Compound & Space group & System & Method & Theoretical band gap [eV] \\
\hline
triclinic Sn$_5$O$_2$(PO$_4$)$_2$ & P$\bar{1}$, No. 2 & - & DFT (r2SCAN) & 3.03 \\
Fe$_{1.75}$In$_{0.25}$O$_3$ & R$\bar{3}$c, No. 167 & chemically disordered alloy & hybrid DFT (HSE06) & 3.41 \\
Co$_{0.75}$Mg$_{0.25}$CrO$_4$ & Cmcm, No. 63 & chemically disordered alloy & hybrid DFT (HSE06) & 2.67 \\
orthorhombic ZnTi$_6$N$_4$ & Cmcm, No. 63 & - & DFT (r2SCAN) & 0.00 \\